Calculated properties

In experiments on TiO2 (P21/c), the density is 4.72 g/cm³ (akaogiite). In experiments on TiO2 (anatase, I41/amd), the smallest direct gap is 3.5 eV. HSE06 predicts that baddeleyite titanium dioxide has a theoretical least direct gap of 4.02 eV and a density of 4.61 g/cm³.
r2SCAN predicts that Ba2MgSb2O8 in No. 12 has an energy of formation of -2.32 eV/atom.
a learned potential, on a structure that the potential relaxed and DFT didn't gives W2Re2FeB4 (tungsten rhenium iron boride) in No. 12 a volume by a learned potential, on a structure that it relaxed and DFT didn't of 10.04 Å³ per atom, a formation energy by a learned potential, on a structure that it relaxed and DFT didn't of -0.254 eV per atom and an energy above rivals by a learned potential, on a structure that it relaxed and DFT didn't of 82 meV per atom.
r2SCAN predicts that ScZrTiB6 (scandium zirconium titanium boride) in No. 183 has a volume of 9.6 Å³/atom.
HSE06 predicts that Ca3Hg3Sb4 (calcium mercury antimonide) in No. 11 has a theoretical band gap of 0.00 eV.
r2SCAN+rVV10 gives BaSr2CaSnSeS4 in P1 a theoretical band gap of 2.03 eV.
anisotropic Eliashberg theory in r2SCAN gives LiTi4N5 (lithium titanium nitride) in No. 87 (spin-orbit: if heavy) a superconducting temperature by anisotropic Eliashberg theory in r2SCAN, with any correction for spin-orbit coupling of 6.4 K.
r2SCAN gives BSb3N in No. 150 an energy of formation of -0.47 eV/atom.
r2SCAN+rVV10 predicts that the alpha-krypton difluoride(310) surface (remark: perhaps lowered by a distortion) has a surface energy of 0.18 J/m2.
r2SCAN's bands fitted to HSE06's (with spin-orbit coupling) predicts that Zr3Pt3Sb4 (zirconium platinum antimonide) in No. 220 has a band gap of the bands used, in HSE06 with spin-orbit coupling of 1.03 eV.
r2SCAN gives TaO(AsO4) in No. 9 a net moment of 0.00 μB/atom.
HSE06 predicts that Sc2Ga3O6H(OH) in No. 10 has an energy above competing phases of 33 meV/atom.
r2SCAN predicts that MoRe3Os4 in P-6m2 has a bulk modulus of 393 GPa.
r2SCAN predicts that the K3Nb3O6(BO3)2(10-11) surface in No. 157 (remark: may be polar) has a surface energy of 1.13 J/m2.
r2SCAN gives the Li2Ba3Te2F4(103) surface in No. 139 a surface energy of 0.50 J/m2.
r2SCAN+rVV10 predicts that ordered Rb0.5Na0.5NbSe2 in No. 164 has a hole mass in the heaviest direction of 0.79 mₑ, a holes' distance to the next band at their edge of 0.82 eV, a holes' least distance to the next band, among the states near their edge of 0.53 eV and a distance from the holes' edge to the other spin's of 0.00 eV.
Boltzmann equation in r2SCAN+U, with Mo's mass set to 183.8 predicts that Cu3MoO6 (copper molybdenum oxide) in No. 205 (temperature: 300, mass of: Mo, mass: 183.8) has a mean width of the phonons, as a share of their frequency, at 300 K by the Boltzmann equation in r2SCAN+U, with one element's mass changed of 5.74 %, a share of the lattice thermal conductivity that is tunnelling between modes at 300 K by the Boltzmann equation in r2SCAN+U, with one element's mass changed of 33.15 %, a share of the heat-carrying phonons' scattering that is by four-phonon collisions at 300 K by the Boltzmann equation in r2SCAN+U, with one element's mass changed of 20.0 % and a free path beyond which half of the heat is carried at 300 K by the Boltzmann equation in r2SCAN+U, with one element's mass changed of 43.8 nm.
r2SCAN gives the intermetallic ScZr3Ru4(321) surface in No. 229 a surface energy of 2.51 J/m2.
r2SCAN predicts that ordered Ta0.2Nb0.8C in No. 87 has a volume of 11.2 Å³/atom.
HSE06 gives SrMgBiH (strontium magnesium bismuth hydride) in No. 129 a highest vibration at Γ, without the longitudinal shift, in HSE06 of 777 cm⁻¹, a strength of the strongest infrared line in HSE06 of 3201 km/mol per formula unit, a strength per volume of all the infrared lines in HSE06 of 70.93 km/mol per Å³ and a share of the strongest infrared line in the strength of all, in HSE06 of 47 %.
r2SCAN predicts that Li3Ti4O8 (lithium titanium oxide) in No. 8 (remark: the magnetic order is undecided) has a largest atomic moment of 0.15 μB, a magnetisation of 0.03 T, a size of the spin polarisation at Fermi level of 0.00 % and a lead of parallel spins over the best other order of 2 meV per magnetic atom.
r2SCAN+U gives La2TiVO6 (lanthanum titanium vanadium oxide) in No. 14 a net moment of 0.00 μB/atom.
PBEsol gives scandium bromide (ScBr3) in No. 167 a volume of 28.1 Å³/atom.
In experiments on InS (Pnnm), the density is 5.18 g/cm³. r2SCAN+rVV10 predicts that indium monosulfide (InS) in No. 64 has a density of 5.41 g/cm³, an energy above competing phases of 13 meV/atom and a cohesive energy of 3.54 eV/atom.